Calculated properties

Formula; Symmetry; System; Theory; Remark; Result
Sc2ZrZn; P4/mmm; (110) face, thickness t = 6.8 Å; r²SCAN; -; theoretical bandgap energy 0.0 eV
La2PtPd2; Immm; (100) face, thickness t = 12.4 Å; r²SCAN; -; surface energy σ 1.2 J/m²
ZrTi2SnS8; P2/m; neutral S vacancy (site 3 of 4), 24-atom cell, from the pure elements; LDA; doubtful: it includes the strain energy of another functional's geometry; energy of formation 1.8 eV
MoIr; -; (110) film, roughly 10 Å in thickness, a {100} face of the cubic parent, outermost iridium substituted with cobalt; r²SCAN; doubtful; WF 4.2 eV
CrGe2F6; P-1; -; HISS; -; theoretical bandgap energy 4.4 eV
LaZnPS; R-3m; (11-20) face, thickness t = 6.5 Å; r²SCAN; -; surface energy σ 0.6 J/m²
AgCu2Zn3; P4/mmm; (110) face, thickness t = 8.0 Å; r²SCAN; -; "mean distance to the closest neighbouring atom 2.534 Å; slab thickness d between the centres of the outermost atoms 6.204 Å; minimum atomic pair distance r_min 2.454 Å"
WRh2; I41/amd; (101) surface, 7.6 Å film; GGA-PBEsol; -; density of states within about 0.2 eV of the Fermi energy 0.987 states/eV per atom